DFT results

crystal & case & theory & remark & initial-state O 1s binding energy relative to the average for oxygen in the defect-free film [eV] & initial-state O 1s core-level binding energy shift relative to the same atom in the defect-free structure [eV] \\
\hline
amorphous InGaZnO4 quenched at 3 K/ps & O atom (bonded to 1 In, 1 Ga and 1 Zn; 3.04 Å from the defect) at an O vacancy (charge 0; the missing O was bonded to 1 In, 1 Ga and 2 Zn; nearest metals Ga at 1.6 Å, Zn at 1.9 Å, Zn at 2.5 Å, In at 2.5 Å and Ga at 3.5 Å) & r2SCAN meta-GGA & not checked against measurements; a learned potential made the glass; with the core hole its sign may differ & 0.51 & 0.20 \\
amorphous In-Ga-Zn oxide (In:Ga:Zn = 1:3:6) & O atom (bonded to 1 In, 1 Ga and 1 Zn; 3.26 Å from the defect) at interstitial H (charge -1; as a hydroxyl; nearest metals Ga at 2.4 Å, Zn at 2.6 Å, In at 2.7 Å, In at 2.7 Å and Zn at 3.0 Å) & r2SCAN meta-GGA & not checked against measurements; a learned potential made the glass; metals trap two of the electrons, and in HSE06 such forms are almost never as stable as charge +1; without the cell's charged background, about 0.2 eV higher per unit of positive charge; with the core hole its sign may differ & -0.62 & -0.37 \\